DFT results

With PBEsol, we obtain for the (110) surface of MnPtCuAl (space group F4̄3m, no. 216) (thickness t = 8.5 Å) a D(E) averaged from about 0.2 eV below to about 0.2 eV above EF of 0.456 states/eV per atom, a spin polarization P close to the Fermi level of -19.93 % and a maximum spin magnetic moment on a single atom of 3.907 μB.